First-principles data

Task: estimate the r2SCAN+rVV10 result for InMe3 adsorbed on bare rutile GeO2(110) (coverage 0.93 per nm², reacted: split into InC2H6 (on O) and CH3 (on Ge), 1 In-C bond opened).
Answer: shortest bond length between an In atom of the adsorbate and an O atom of the surface 2.26 angstrom and shortest bond length between an C atom of the adsorbate and an Ge atom of the surface 1.93 angstrom